{"compound": "monoclinic KEuPdO3", "space_group": "C2/m, No. 12", "system": "(100) facet, 6.3 Å thick film", "method": "PBEsol", "specific surface energy [J/m^2]": 0.60}
{"compound": "AlGeP", "space_group": "P3m1", "system": "(11-20) surface, 7.8 Å film", "method": "r²SCAN", "specific surface energy [J/m^2]": 1.07}
{"compound": "trigonal Ba2MgSn6", "space_group": "P-3m1, No. 164", "system": "(11-20) facet, 13.9 Å thick film", "method": "PBEsol", "specific surface energy [J/m^2]": 0.60}
{"compound": "ScAl5N6", "space_group": "P31m", "system": "(10-10) surface, 14.3 Å film", "method": "r²SCAN", "specific surface energy [J/m^2]": 2.37}
{"compound": "orthorhombic Ag3SiTe4", "space_group": "Pmn2_1, No. 31", "system": "(110) facet, 11.3 Å thick film", "method": "r²SCAN+SOC", "remark": "doubtful: it includes the strain energy of another functional's geometry", "specific surface energy [J/m^2]": 0.18}
{"compound": "hexagonal HfZrSbAs", "space_group": "P-6m2, No. 187", "system": "(11-20) facet, 9.7 Å thick film", "method": "PBEsol", "specific surface energy [J/m^2]": 1.62}
{"compound": "cubic Y6Al2N", "space_group": "Fm-3m, No. 225", "system": "(111) facet, 21.9 Å thick film", "method": "PET-MAD-S 1.6 (machine-learned potential)", "specific surface energy [J/m^2]": 1.11}
{"compound": "tetragonal YNi4Sn6", "space_group": "I-42m, No. 121", "system": "(001) facet, 4.6 Å thick film", "method": "LDA", "remark": "doubtful: it includes the strain energy of another functional's geometry", "specific surface energy [J/m^2]": 1.25}
{"compound": "Ba2Bi2O2Te3", "space_group": "C2/m", "system": "(010) surface, 6.5 Å film", "method": "optPBE-vdW", "remark": "doubtful: it includes the strain energy of another functional's geometry", "specific surface energy [J/m^2]": 0.70}
{"compound": "Y2PdCuAl4", "space_group": "Amm2", "system": "(010) surface, 10.6 Å film", "method": "HSE06", "remark": "doubtful: it includes the strain energy of another functional's geometry", "specific surface energy [J/m^2]": 1.56}
{"compound": "Ta6Ru5Rh", "space_group": "C2/m", "system": "(110) surface, 8.1 Å film", "method": "PET-OMAD-S (machine-learned potential)", "specific surface energy [J/m^2]": 3.05}
{"compound": "monoclinic Mg2PdAu8", "space_group": "C2/m, No. 12", "system": "(110) facet, 11.6 Å thick film", "method": "EAM (force field)", "specific surface energy [J/m^2]": 1.01}